Simulation summary

Q: What does r2SCAN give for monoclinic Pd6CuTe [C2/m, monoclinic]?
A: The magnetic moment per atom is 0.0 Bohr magnetons per atom.

Task: estimate the BEEF-vdW result for TaIrGe [F-43m].
Answer: magnetic moment per atom 0.0 Bohr magnetons per atom

Q: What does r2SCAN give for hexagonal Pb3Mn2V3O12F [P6_3/m, hexagonal]?
A: The magnetic moment per atom is 0.0 Bohr magnetons per atom.

Task: estimate the r2SCAN result for orthorhombic Ta3B4As2 [Immm, orthorhombic].
Answer: magnetic moment per atom 0.0 Bohr magnetons per atom

Q: What does r2SCAN+rVV10 give for orthorhombic LiZnAlS3 [Cmc2_1, orthorhombic]?
A: The magnetic moment per atom is 0.0 Bohr magnetons per atom.

Q: What does r2SCAN+rVV10 give for triclinic Sr24RuSi8O7 [P-1, triclinic]?
A: The magnetic moment per atom is 0.0 Bohr magnetons per atom.

Task: estimate the r2SCAN result for cubic ZrTiCo2 [Fm-3m, cubic].
Answer: magnetic moment per atom 0.5 Bohr magnetons per atom

Task: estimate the r2SCAN result for cubic KHfO3 [Pm-3m, cubic].
Answer: magnetic moment per atom 0.2 Bohr magnetons per atom